MgHg3Zn2S6 (Cm), Sb_Zn (site 1 of 2), 1 in 6 / r2SCAN meta-GGA / lattice parameter a 15.00 Å / lattice constant b 4.131 Å / c-axis length 9.506 Å / mean dopant-site bond length (CN = 4) 2.665 Å / per-atom volume change ΔV/V_0 2.490 %
Sr9In3O2 (P-3m1), neutral In interstitial, 28-atom cell / WC / density of states N(E) averaged over approximately E_F ± 0.4 eV 0.865 states/eV per atom
La3Bi2Se(10-10) surface (P-3m1), 3.9 Å film / HSE06 hybrid DFT / density of states N(E) averaged over approximately E_F ± 0.2 eV 0.460 states/eV per atom
MgSiO3 post-perovskite (Cmcm), Ti_Mg, 1 in 10 / GGA-PBEsol (remark: doubtful: two programs disagree under PBEsol) / largest local spin magnetic moment μ_spin 1.323 Bohr magnetons
MoO2(110) surface (Fm-3m), 8.7 Å film / HSE06 hybrid DFT (remark: doubtful: two programs disagree under PBEsol) / largest local spin magnetic moment μ_spin 1.452 Bohr magnetons
Sc5Pd2As (Fmmm), neutral V_As, 32-atom cell / HSE06 hybrid DFT / density of states N(E) averaged over approximately E_F ± 0.4 eV 0.561 states/eV per atom
TiTaWAl (F-43m), Nb_Ti, 1 in 8 / rev-vdW-DF2 (remark: doubtful) / density of states N(E) averaged over approximately E_F ± 0.4 eV 0.774 states/eV per atom
RbK2NbO4(100) surface (I-42m), 8.9 Å film / r2SCAN meta-GGA / IP 5.37 eV
CaAu2GaAl (I-4m2) / v2-sregTM / density of states N(E) averaged over approximately E_F ± 0.2 eV 0.464 states/eV per atom
HfZr2S6 (R-3), two-dimensional (2D) nanosheet, 2 layers / optB88-vdW / IP 6.71 eV
ZrSn3Se8 (P2/m) / r²SCAN+D3(BJ) / theoretical band-gap energy 0.31 eV
Co2Mn3O8 (C2/m), neutral V_Mn (site 1 of 2), 26-atom cell, from the pure elements / GGA-PBEsol (remark: doubtful) / formation energy E_f 3.87 eV
Na3Mn2SbO6 (C2/m), neutral V_Mn, 48-atom cell, from the pure elements / vdW-DF2 (remark: doubtful: it includes the strain energy of another functional's geometry) / formation energy E_f 0.51 eV
Zr2Se (P63/mmc), (11-20) surface, 5.2 Å film / r²SCAN+SOC / work function φ 3.59 eV
NbRh(110) surface (Pmma), 6.5 Å film / HSE06 hybrid DFT (remark: doubtful: it includes the strain energy of another functional's geometry) / surface energy per unit area 2.66 J/m²
ZrNiAl-type ScRuSi(10-10) surface, 11.9 Å film / r²SCAN+SOC / work function φ 3.97 eV
MgZnSe2 (Cm), neutral V_Se (site 2 of 8), 32-atom cell / optB86b-vdW / theoretical maximum bandgap in the neighbourhood of the Fermi energy 1.563 eV / theoretical energy separation between the highest filled and lowest empty states 1.563 eV
LuInO3 (Pnma), Sn_In, 1 in 8 / HSE06 hybrid DFT / theoretical maximum bandgap in the neighbourhood of the Fermi energy 3.712 eV / theoretical energy separation between the highest filled and lowest empty states 0.000 eV
PtNi2Cu3 (Cm), (010) surface, 6.5 Å film / HSE03 / net spin moment 0.34 μB/atom
Rb2SiS3 (C2/m), B substituting for Si, 1 in 6 / HSE06 hybrid DFT / lattice parameter a 13.31 Å / lattice constant b 6.893 Å / c-axis length 9.715 Å / mean dopant-site bond length (CN = 4) 1.924 Å / per-atom volume change ΔV/V_0 -0.954 %
PdGaF6 (P-1) / PET-MAD-S 1.6 (machine-learned potential) / E_form -2.11 eV atom⁻¹
AgBGeO4 (I-4), neutral V_Ag, 28-atom cell, from the pure elements / GGA-PBEsol / formation energy E_f 0.42 eV
MnPd4Al5 (P4/mmm) / PET-OMat-S (machine-learned potential) / E_form -0.74 eV atom⁻¹
CaSc4Pd5(110) surface (P4/mmm), 9.4 Å film / r²SCAN+D3(BJ)-ATM / surface energy per unit area 1.36 J/m²
ZrMnGe2 (P4/nmm), Mo_Mn, 1 in 8 / GGA-PBEsol / density of states N(E) averaged over approximately E_F ± 0.4 eV 0.486 states/eV per atom / near-E_F spin polarization 16.18 % / largest local spin magnetic moment μ_spin 2.244 Bohr magnetons
In4N3P (P3m1), Cd_In (site 2 of 4), 1 in 16 / HSEsol / density of states N(E) averaged over approximately E_F ± 0.4 eV 0.064 states/eV per atom
CoSb2O3Br2, Pb substituting for Sb in a sheet, 25% Pb / PBEsol+U (remark: not the ground state) / total spin magnetic moment of the cell 7 Bohr magnetons / largest local spin magnetic moment μ_spin 2.957 Bohr magnetons
HgI2, neutral V_Hg in a sheet, 24-atom cell / SG4 (remark: doubtful) / electron affinity χ 4.50 eV
InMnGaF6 (P312) / r2SCAN meta-GGA / largest local spin magnetic moment μ_spin 4.437 Bohr magnetons
TiNbCSn (P-3m1), neutral V_C (next to 6 Nb), 32-atom cell / HSE06 hybrid DFT / density of states N(E) averaged over approximately E_F ± 0.4 eV 0.375 states/eV per atom
Ruddlesden-Popper Ba2ZrO4 (I4/mmm) / HSE06 hybrid DFT / theoretical band-gap energy 4.63 eV
MgCd3SeTe3 (P3m1), neutral Te_Cd (next to 1 Se and 3 Te), 32-atom cell, from the pure elements / optPBE-vdW (remark: doubtful: it includes the strain energy of another functional's geometry) / formation energy E_f 2.31 eV